We ran ωB97M-V//PBE0-D3(BJ) on the gas-phase reaction TiCp(OMe)3 → TiCpH(OMe)2 + HCHO (remark: not checked against measurements) and found that its Δ‡H at 298 K (one step) is 225.0 kJ mol⁻¹, its ΔG‡ (298 K, 1 bar), one step is 232 kJ mol⁻¹, its ΔG‡ (500 K, 1 bar), one step is 234 kJ mol⁻¹ and its ΔG‡ (700 K, 1 bar), one step is 236 kJ mol⁻¹.
We ran RPBE ΔSCF on r2SCAN+rVV10 geometries on a Ni atom (bonded to 4 C, and to Al and 2 Ru of the surface) of intact adsorbed NiCp2 on clean RuAl(110) slab (coverage 1.00 × 10¹⁴ cm⁻²) (remark: not checked against measurements; partly dissociated, with a bond stretched by over 18%; less sure for a transition metal in a compound) and found that its work-function-corrected Ni 2p3/2 binding energy shift vs. Ni with 4 bonded C neighbours in Ni(CO)4 vapour (Φ of the adsorbate-free surface added) is -4.65 eV.
We ran hybrid DFT (HSE06) on C on Si's site next to a vacancy of N in beta-Si3N4 (space group P63/m) (charge -2, spin 1/2, on the N site with 3 Si at a mean 1.74 Å, about C1 symmetry, nucleus: N with 2 Si at 1.62 Å, 2.71 Å from the atom with the most spin) and found that its isotropic ¹⁴N hfcc is 8.66 MHz, its ¹⁴N anisotropic hyperfine constant b (A∥ = a + 2b) is 0.96 MHz, its ¹⁴N quadrupole coupling constant e²qQ/h is 0.95 MHz, its asymmetry of the EFG tensor is 0.12, its N↑ − N↓ in the atom's Voronoi cell is 0.023 electrons and its Ns↑ − Ns↓ in the atom's PAW sphere is 0.003 electrons.
When solid C3H6F5NOSi (SMILES C[N+]1(C)O[Si-]1(F)(F)C(F)(F)F) (molecular crystal, space group Pnma, 4 formula units per primitive cell) is calculated with PBE0-D4//rev-vdW-DF2 (remark: the same calculation in rev-vdW-DF2 missed its lab check on differences between like compounds; melting and decomposition are ignored; the molecule's bonding changes as it leaves the crystal), the decimal logarithm of the saturated vapour pressure in Pa at -50 °C is 0.4, the decimal logarithm of the saturated vapour pressure in Pa at 0 °C is 3.0, the decimal logarithm of the saturated vapour pressure in Pa at 25 °C is 4.0, the decimal logarithm of the saturated vapour pressure in Pa at 50 °C is 4.8 and the T_sub(P_vap = 1 Torr) is 254 K.
We ran ωB97M-V//ωB97X-D3(BJ) on MoF3(NH2)⁺ → MoF3⁺ + NH2 (gas phase) (remark: not checked against measurements) and found that its dissociation energy at 0 K is 4.18 eV.
When the reactant complex of the gas-phase reaction Mo(MeCp)(CO)2(NO) + Si(OH)(NH2)3 → Mo(OSi(NH2)3)(CO)2(NO) + MeCpH (singlet; second reactant: a molecular model of a silanol on nitride; surface modeled: silicon nitride; MeCpH: 1-methylcyclopentadiene) is calculated with r2SCAN-D4//ωB97X-D3(BJ) (remark: not checked against measurements), the enthalpy relative to the separated reactants at 298 K is -26.8 kJ mol⁻¹.
We ran rev-vdW-DF2 on the solid phase of Si2Br6 (C2/m phase, molecular solid, 1 formula unit in each primitive cell) (remark: this method missed its lab check on differences between like compounds; melting and decomposition are ignored; this functional's sublimation energies depend on the pseudopotentials) and found that its decimal logarithm of the saturated vapour pressure in Pa at 25 °C is -0.1, its decimal logarithm of the saturated vapour pressure in Pa at 75 °C is 2.0, its decimal logarithm of the saturated vapour pressure in Pa at 125 °C is 3.5 and its T_sub(P_vap = 1 Torr) is 353 K.
We ran HISS on Na_i near the SiO2/Si3N4 interface (2.9 Å into the amorphous SiO2 from interface 2, bonded to 6 O at charge +1, Fermi level at the VBM of amorphous Si3N4, against bcc Na) (remark: one site in one model; a hybrid's energy for a metal is a doubtful reference; not checked against measurements) and found that its defect formation energy E_f for q = +1 is -4.08 eV.
We ran hybrid DFT (HSE06) on the Ge_Si-H_i associate in α-quartz silica (space group P3221, No. 154) (charge 0, spin 1/2, about C1 symmetry, nucleus: O with 1 Si at 1.62 Å and 1 Ge at 1.80 Å, 1.8 Å from the atom with the most spin) (remark: this charge is never the stable one) and found that its local p-channel spin population (PAW-sphere projection) is 0.089 electrons.
We ran rev-vdW-DF2 on Cp adsorbed on Al/Sc-terminated Al3Sc(111) and found that its net Bader charge of the adsorbate is -0.59 e, its adsorption-induced work function shift Δφ for a surface area of 1.16 nm² per adsorbate is -0.31 eV and its highest-frequency harmonic mode of the adsorbate is 3134 cm-1.
When an O vacancy near the interface of amorphous Al2O3 on amorphous InGa3Zn2O8 (2.6 Å into the amorphous InGa3Zn2O8 from interface 1, at a site bonded to 1 Ga + 2 Zn, Fermi level at the VBM of amorphous InGa3Zn2O8, against O2 molecules) is calculated with HISS (remark: one site in one model; not checked against measurements), the defect formation energy E_f for q = +1 is 1.16 eV and the defect formation energy E_f for q = 0 is 3.78 eV.
When a C atom (in C6H6N; bonded to H and 2 C; one of 5 alike) of the adsorbed product of the step OH* + aniline → NHPh* + H2O on (0001)-oriented α-Al2O3 with its surface hydroxylated to 15.3 bridging OH per nm² (coverage 0.73 × 10¹⁴ cm⁻²) is calculated with r2SCAN on r2SCAN+rVV10 geometries (remark: the product may have lower forms), the Bader charge on C in the ground state is -0.02 e, the final-state Bader charge of C, including the core-hole charge is -1.29 e, the Bader electrons gained by the adsorbate upon core-hole creation (overestimates the charge transfer) is 0.12 and the initial-state ΔBE(C 1s) range across like atoms (max − min) is 0.29 eV.